Computed values

Q: What does PBEsol give for an ordered alloy with Sn substituting for 1 of 16 Ru atoms in ruthenium in P6_3/mmc (neutral Ru15Sn supercell, space group P-6m2)?
A: The mean a-axis lattice parameter in terms of the host cell is 2.713 Å and the average lattice parameter c referred to the host unit cell is 4.298 Å.